Simulation summary

Calculations on trigonal W2Pb2S5Se3 (P3m1) (using the W2Sn2S5Se3 cell parameters) with r2SCAN+rVV10 (remark: doubtful: a control may not isolate what it is meant to, or may not be quite as described) yield a density of states within about 0.4 eV of the Fermi level of 0.506 states/eV per atom.